First-principles data

monoclinic hafnium oxide [P2₁/c], Pd-for-Hf substitution (Pd_Hf), net spin 0 μB at charge 0 and 1 μB at charge -1 by r²SCAN (remark: such values missed their lab check) → FWHM at 0 K of the luminescence from electron capture by a centre of charge 0 0.56 eV